First-principles data

Task: estimate the MACE-MPA-0 (machine-learned potential) result for neutral hydrogen at an interstitial site (H(i)) in NbTiBa2O6 in P4/mmm, #123 (30-atom cell, μi = μi(pure element)).
Answer: defect formation enthalpy ΔHf 0.9 eV

Q: What does PET-MAD-S 1.6 (machine-learned potential) give for a neutral gallium-on-aluminum antisite (Ga(Al)) (site 3 of 3) in Al5Ga2As7 in P1, #1 (28-atom cell, μi = μi(pure element))?
A: The defect formation enthalpy ΔHf is 0.3 eV.

Q: What does DFT-r2SCAN give for a neutral arsenic-on-sulfur antisite (As(S)) (next to 1 P) in Na6AsPS8 in P-4, #81 (32-atom cell, μi = μi(pure element))?
A: The defect formation enthalpy ΔHf is 2.5 eV.

Q: What does DFT-r2SCAN give for a neutral phosphorus monovacancy (V(P)) in In4AsP3 in P-43m, #215 (32-atom cell, μi = μi(pure element))?
A: The defect formation enthalpy ΔHf is 2.9 eV.